- amorphous InGaZnO<sub>4</sub>, H atom (neighbours Ga at 1.55 Å (which has 3 O); nearest O at 2.72 and 2.81 Å) at interstitial H (charge -1; as H on metal; nearest metals Ga at 1.6 Å, Zn at 2.9 Å, Ga at 3.2 Å, In at 3.2 Å and Ga at 3.3 Å): HSE06 on r2SCAN geometries (remark: such values missed their lab check, which had only other elements; a learned potential made the glass; usually not the lowest form at this charge) electric quadrupole coupling constant C_Q of the ²H nucleus 0.077 MHz, asymmetry parameter of the nuclear quadrupole interaction 0.05